First-principles data

When NpCsBS4 (No. 11) is calculated with DFT-r2SCAN, the magnetisation is 0.20 T.

When AlMnBa2Te5 (No. 36) is calculated with r2SCAN+rVV10, the magnetisation is 0.15 T and the spin polarisation at Fermi level is 98 %.

When Ni14VSb (No. 123) is calculated with DFT-r2SCAN, the magnetisation is 0.38 T and the spin polarisation at Fermi level is -79 %.

When Rh6Th2B (No. 225) is calculated with DFT-r2SCAN, the magnetisation is 0.079 T and the spin polarisation at Fermi level is 0.0 %.

When Cu2Ni15Y2 (No. 166) is calculated with DFT-r2SCAN, the magnetisation is 0.34 T and the spin polarisation at Fermi level is -71 %.

When Cu2Y5Te2 (No. 64) is calculated with r2SCAN+rVV10, the magnetisation is 0.038 T and the spin polarisation at Fermi level is -22 %.

When Np2ScNa3S6 (No. 12) is calculated with DFT-r2SCAN, the magnetisation is 0.34 T.

We ran DFT-r2SCAN on Ni3Ta2Ge (No. 194) and found that its magnetisation is 0.44 T and its spin polarisation at Fermi level is -3 %.

We ran DFT-r2SCAN on LaMg3Co8 (R3m) and found that its magnetisation is 0.80 T and its spin polarisation at Fermi level is -61 %.

We ran DFT-r2SCAN on HfIn2F11 (No. 72) and found that its magnetisation is 0.060 T.

We ran r2SCAN+rVV10 on C8H12CuN4O6V2 (No. 14) and found that its magnetisation is 0.035 T.

We ran DFT-r2SCAN on FeMg14Y (No. 38) and found that its magnetisation is 0.079 T and its spin polarisation at Fermi level is -6 %.